Calculated properties

The (010) surface of Y2BiSbO8 (Cmmm) (3.6 Å film) was studied in r2SCAN meta-GGA, where its surface energy equals 1.01 J/m². Within DFT-LDA, a Ca_{Sc} center in wolframite-type ScNbO4 (on 1 of 4 sublattice sites) (remark: doubtful: it includes the strain energy of another functional's geometry) is found to have a substitution energy of 3.86 eV. Within GGA-PBEsol, CuZn2P2O8 (No. 2) is found to have a volume of 11.1 Å³ per atom. Within DFT-LDA, a (10-10) film of Rb2O (≈14 Å thick, Rb → Cs substitution at the outermost Rb sites) is found to have an ionization potential of 2.03 eV. Within GGA-PBEsol, wolframite-type ScTaO4 is found to have a volume of 11.6 Å³ per atom. A neutral V_{Ni} center (site 1 of 2) in NbNi2 (No. 194) (supercell of 36 atoms) was studied in HSE06 hybrid DFT, where its density of states within about 0.4 eV of the Fermi level equals 0.944 states/eV per atom. Within GGA-PBEsol, Pd substituting for Mo (site 2 of 2) in beta-MgMoO4 (C2/m) (1 in 4) is found to have a substitution energy of 10.81 eV. A neutral Y_{La} center in LaYBi2 (No. 166) (28-atom host supercell, chemical potentials taken from the elemental phases) was studied in HSE06 hybrid DFT (remark: doubtful: it includes the strain energy of another functional's geometry), where its formation energy equals 0.43 eV. A (001) film of Mg5In2Sn2 (slab thickness of about 12 Å, surface indexed in the ordered cell) was studied in HISS, where its theoretical band gap equals 0.00 eV. Within PET-OMat-S (machine-learned potential), V4Cr2Mn3 (No. 164) is found to have an elastic constant C44 of 119.7 GPa, a Poisson's ratio (Hill average) of 0.298, a longitudinal speed of sound in a polycrystal of 6.854 km/s, a transverse speed of sound in a polycrystal of 3.676 km/s and an elastic Debye temperature of 534.9 K. A Ta_{Zn} center in wurtzite ZnS (on 1 of 18 sublattice sites) was studied in GGA-PBEsol, where its substitution energy equals 3.48 eV. Pt2AgGe (No. 12) was studied in HSE06 hybrid DFT, where its density of states within about 0.4 eV of the Fermi level equals 0.245 states/eV per atom. Within r2SCAN meta-GGA, a Br_{At} center (2-fold site) in a sheet of LaAt3 (on 1 of 24 sublattice sites) is found to have a lattice constant a of 4.499 Å, a lattice constant b of 10.47 Å, a height between the outermost atoms of 5.075 Å, a mean distance from the doped site to its 2 nearest neighbours of 2.965 Å and a change in area per atom of -0.480 %. Within DFT-LDA, MoAl (No. 129) is found to have a density of states within about 0.4 eV of the Fermi level of 0.525 states/eV per atom. Within PET-OMat-S (machine-learned potential), V substituting for Mo in NbMoCr4 (F-43m) (1 in 4) is found to have a substitution energy of -0.14 eV. The (001) surface of Pb3SeTe2 (Immm) (20.1 Å film) was studied in DFT-LDA, where its electron affinity equals 4.69 eV.